DFT results

## orthorhombic Fe₃V₆B (No. 63)
r2SCAN results
theoretical density: 6.69 g/cm^3
decomposition energy (negative if stable): 28 meV per atom
E_coh per atom: 5.07 eV atom⁻¹
DOS at the Fermi level: 0.51 per eV per atom

## monoclinic Zn₂Sr₃O₅ (No. 5)
r2SCAN results
formation energy: -2.42 eV atom⁻¹

## Na4InO2F3 (R-3m)
r2SCAN results
formation energy: -2.54 eV atom⁻¹

## triclinic RuFe₃Sr₂Si₄(0 0 1) (No. 1)
r2SCAN results
surface energy per unit area: 1.15 J/m2

## triclinic GaSiO₅B (No. 2)
r2SCAN results
formation energy: -2.54 eV atom⁻¹

## tetragonal Ga₂BaGeTe₅ (No. 139)
r2SCAN results
mean atomic volume: 33.0 Å3/atom

## cubic Be₇C₂N₂ (No. 227)
r2SCAN+rVV10 results
shear elastic modulus: 229 GPa
elastic modulus (E): 507 GPa

## trigonal MnZnO₂ (No. 156)
HSE06 results
magnetization M: 0.00 μB per atom

## tetragonal WSc₂ (No. 129)
r2SCAN results
theoretical density: 6.92 g/cm^3
decomposition energy (negative if stable): 67 meV per atom
E_coh per atom: 5.27 eV atom⁻¹
DOS at the Fermi level: 0.74 per eV per atom

## YAu3P2 (Cm)
r2SCAN+rVV10 results
theoretical density: 9.66 g/cm^3
E_coh per atom: 4.35 eV atom⁻¹
DOS at the Fermi level: 0.234 per eV per atom

## rocksalt lanthanum phosphide (No. 225)
r2SCAN+rVV10 results
formation energy: -1.82 eV atom⁻¹
lab value: formation enthalpy -72.2 kcal/mol, or -1.57 eV/atom (NaCl type)

## rhombohedral RuSc₂FeTe₆ (No. 148)
r2SCAN+rVV10 results
formation energy: -0.77 eV atom⁻¹

## Co4Ge5 (Pnma)
r2SCAN results
formation energy: 0.03 eV atom⁻¹

## W5AuBi (Pm)
r2SCAN results
theoretical density: 16.77 g/cm^3
decomposition energy (negative if stable): 52 meV per atom
E_coh per atom: 6.46 eV atom⁻¹
DOS at the Fermi level: 0.44 per eV per atom

## LaScC2 (C2/m)
r2SCAN+rVV10 results
formation energy: -0.40 eV atom⁻¹

## cubic TiMn₃Te₄ (No. 215)
r2SCAN results
theoretical density: 4.67 g/cm^3
decomposition energy (negative if stable): 125 meV per atom
E_coh per atom: 3.47 eV atom⁻¹

## tetragonal AlIr₂Mn₂(1 0 5) (No. 139)
r2SCAN results
surface energy per unit area: 2.01 J/m2

## KCuMnF6 (P42/mmc)
r2SCAN+U results
stabilization energy of the best altermagnetic state over the best non-altermagnetic state: -15.5 meV per magnetic atom

## orthorhombic Hf₃GeC₂ (No. 63)
the RPA on formation and cohesion (on r2SCAN's orbitals) results
RPA atomization energy per atom: 6.99 eV atom⁻¹
random-phase-approximation (RPA) formation energy: -0.80 eV atom⁻¹

## triclinic MoB₂O₆ (No. 1)
HSE06 results
computed direct band gap: 4.18 eV

## BaSrHf2N4 (P21/m)
r2SCAN results
formation energy: -1.59 eV atom⁻¹

## CmB2 (P6/mmm)
r2SCAN results
theoretical density: 11.90 g/cm^3
E_coh per atom: 5.81 eV atom⁻¹
DOS at the Fermi level: 0.333 per eV per atom

## monoclinic AuSiNS (No. 4)
r2SCAN+rVV10 results
magnetization M: 0.00 μB per atom

## hexagonal Ga₃Ni₆VTa₂ (No. 194)
r2SCAN results
magnetization M: 0.00 μB per atom